We ran optB88-vdW//r2SCAN+rVV10 on the reaction O-H* + Ru(PhEt)(Et-chd) → O-Ru(PhEt)(Et-chd·H)* (Ru(PhEt)(Et-chd) = (1-ethyl-1,4-cyclohexadiene)(ethylbenzene)ruthenium) on amorphous SiO2 with 4.1 OH per nm² (1.45 nm² cell) (remark: not checked against measurements; one patch of a glass that a learned potential made; the slab has a lower form) and found that its energy change of reaction from isolated reactants to adsorbed products is -1.77 eV.
When SiF* → F* + Si* on Mo(321) is calculated with rev-vdW-DF2 (remark: not checked against measurements), the reaction energy relative to isolated adsorbed species, without coadsorbate interactions is -0.71 eV.
We ran HSE06 on a Sb-on-Se substitution (SbSe) in gamma-indium monoselenide [R3m, No. 160] (Wyckoff 3a site, 3-fold coordinated by In, mean neighbour distance 2.65 Å) (remark: may be too deep; not checked against measurements) and found that its acceptor level (0/−1) above E<sub>v</sub> is 0.27 eV and its acceptor level (0/−1) below E<sub>c</sub> is 0.89 eV.
When O_i in amorphous InGaZnO<sub>4</sub> (peroxo site, q = 0 geometry: d(O–Ga) = 1.91 and 2.08 Å, d(O′–Zn) = 2.00 Å, d(O′–In) = 2.17 Å) is calculated with HSE06 (relaxed in HSE06) (remark: a learned potential made the glass; not checked against measurements, and a related check on crystals missed; the RPA puts such levels lower in energy; one site in one model; includes a lasting rearrangement of the glass), the transition level (0/−2) below E<sub>c</sub> is 1.05 eV.
When an O atom (bonded to O, and to 2 Ru of the surface) of intact adsorbed O2 on Ru(0001)-(2×2) with 0.25 ML of O in hcp sites (at a coverage of 0.99/nm²) is calculated with r2SCAN on r2SCAN+rVV10 geometries (remark: at best metastable, as a reacted form is lower), the ground-state Bader charge of O is -0.43 e, the net Bader charge of the core-ionized oxygen atom, core-hole charge included is -0.35 e and the screening electrons gained by the adsorbate with the core hole (Bader count, which overstates charge transfer) is 0.85.
We ran r2SCAN+rVV10 with HSE06 band edges on a Sb-on-Ge substitution (SbGe) in α-germanium telluride (at the chemical-potential limit giving the lowest formation energy, Δμ(Sb) = -0.28 eV, Δμ(Ge) = 0 eV (elemental references)) (remark: not checked against measurements) and found that its ΔE<sub>f</sub>(q = +1) with the Fermi energy at the VBM is 0.29 eV and its formation energy with the Fermi level at midgap is 0.65 eV.
When Ti(CH<sub>3</sub>)Cl<sub>3</sub>* decomposition to TiCl<sub>3</sub>* + CH<sub>3</sub>* on an Al-terminated γ-TiAl(110) slab is calculated with r2SCAN+rVV10//rev-vdW-DF2 (remark: this method puts whole depositions too far uphill; the energy of spin polarization is rev-vdW-DF2's; the slab's lower magnetic state isn't used), the reaction energy relative to isolated adsorbed species, without coadsorbate interactions is 0.56 eV.
We ran transition-state theory on HSE06-D3(BJ)//r2SCAN+rVV10 on bis(ethylcyclopentadienyl)ruthenium adsorbed on a full inhibitor layer of acetic acid (bound by AcOH + OH* → C2H3O2* + H2O; 5.4 per nm²), less one molecule per cell, on amorphous Al2O3 with 7.2 OH per nm² (1.11 nm² cell) (remark: not checked against measurements; one patch of a glass that a learned potential made; the reference layer relaxed to a lower form; the slab has a lower form; with estimated vibrations) and found that its k<sub>B</sub> T² d ln k<sub>des</sub>/dT for molecular desorption at 250 °C is 0.83 eV, its log10(k<sub>des</sub>/s⁻¹) for molecular desorption at 150 °C is 8.3, its log10(k<sub>des</sub>/s⁻¹) for molecular desorption at 250 °C is 10.2 and its log10(k<sub>des</sub>/s⁻¹) for molecular desorption at 350 °C is 11.5.
We ran r2SCAN+rVV10 on one Ar atom in Ta<sub>2</sub>O<sub>5</sub> in the amorphous state (single-cell bottleneck in a ring containing 5 tantalum and 5 oxygen atoms, center-to-nearest-atom distance 1.9 Å in the pristine glass, closest approach 2.65 Å between Ar and O) (remark: a learned potential made the glass) and found that its distance covered in the barrier-crossing hop is 5.6 Å, its largest net host-atom displacement for the hop across the barrier is 0.2 Å, its activation energy for that single hop out of the shallower well (coarser computational settings) is 1.04 eV and its activation energy for that single hop out of the deeper well (coarser computational settings) is 1.51 eV.
We ran B2GP-PLYP-D3(BJ)//ωB97X-D3(BJ) on the gas-phase dissociative ionization e⁻ + AlMe(tBu) → Al(tBu)⁺ + CH3 + 2 e⁻ (remark: not checked against measurements) and found that its thermochemical threshold at 0 K is 8.79 eV.
We ran optB88-vdW//r2SCAN+rVV10 on the reaction MoOCl4 → MoOCl3* + Cl* at a full inhibitor layer of trimethoxy(propyl)silane (bound by Si(nPr)(OMe)3 → SiC5H13O2* + CH2O* + ½ H2; 2.0 per nm²) on clean W(110) (slab cell with a surface area of 1.48 nm²) (remark: not checked against measurements; a product has no bond to the surface, and might desorb; the inhibitors move aside, over an unknown barrier) and found that its energy change of reaction from isolated reactants to adsorbed products is -2.69 eV.
We ran harmonic transition-state theory on rev-vdW-DF2 on Rh(CH<sub>2</sub>CHCH<sub>2</sub>)<sub>3</sub>* dissociation to Rh(CH<sub>2</sub>CHCH<sub>2</sub>)<sub>2</sub>(CH<sub>2</sub>CHCH)* + H* on O/Rh(111) with 5.1 O atoms/nm² (lateral cell area: 1.57 nm²) (remark: this method missed its lab check on clean surfaces' barriers; may be too fast, as any rise to the separated fragments isn't counted) and found that its log10 of the rate constant of the forward reaction in s⁻¹ at 200 °C is 5.9, its log10 of the rate constant of the forward reaction in s⁻¹ at 300 °C is 7.1 and its log10 of the rate constant of the forward reaction in s⁻¹ at 400 °C is 8.0.